Calculated properties

NbTa2N3 [P-6], point defect V_N^{0}, 36-atom cell; PBEsol; avg. 1NN radial relaxation around the defect (+ outward, − inward): -0.017 Å; maximum atomic displacement in the host lattice: 0.095 Å
Zr2HfN3(100) slab [C2/m], 13.7 Å film; PBEsol; workfunction: 2.5 eV